DFT results

amorphous InGaZnO4, O atom (neighbours Ga at 1.85 Å (which has 4 O), Ga at 1.87 Å (3 O), Zn at 2.03 Å (4 O); 2.32 Å from the defect) at an O vacancy holding one H (charge -1; as H on metal; the missing O was bonded to 1 In, 1 Ga and 2 Zn; nearest metals Zn at 1.9 Å, Zn at 2.1 Å, In at 2.7 Å, Ga at 2.7 Å and Zn at 3.1 Å) by LAK ΔSCF on r²SCAN geometries (remark: not checked against measurements; a learned potential made the glass; metals trap two of the electrons, and in HSE06 such forms are almost never as stable as charge +1; without the cell's charged background, about 0.2 eV higher per unit of positive charge) -> ΔBE(O 1s) relative to the O mean in the defect-free film -0.23 eV